Simulation summary

MnCrF5 (No. 15) | r²SCAN+U | formation energy -2.98 eV/atom
SnSe2 (P21/c) | r²SCAN+rVV10 | formation energy -0.36 eV/atom; vs experiment: SnSe2 (P-3m1): formation enthalpy = -124.7 kJ/mol (298 K)
Tl3AlCl6 (No. 36) | r²SCAN+rVV10 | formation energy -1.46 eV/atom
Gd2Ti2O5Te2 (No. 139) | r2SCAN | formation energy -2.89 eV/atom
Ba3Ir2O9 (No. 166) | r2SCAN | formation energy -1.90 eV/atom
Mn4Fe2Ga3 (No. 164) | r2SCAN | formation energy -0.13 eV/atom
ZrNiB4 (No. 65) | r2SCAN | formation energy -0.60 eV/atom
EuGe2-type CaSi2 (No. 164) | r2SCAN | formation energy -0.41 eV/atom; vs experiment: CaSi2 (C12, R-3m): formation enthalpy = -151 kJ/mol (298 K)
SrSn3S4 (Pm) | HSEsol | formation energy -0.92 eV/atom
K3GaO3 (No. 12) | HSE06 | formation energy -1.62 eV/atom
Fe3GeTe2 (P63/mmc) | r2SCAN | formation energy -0.07 eV/atom
Rh5Cu (No. 123) | vdW-DF-cx | formation energy 0.04 eV/atom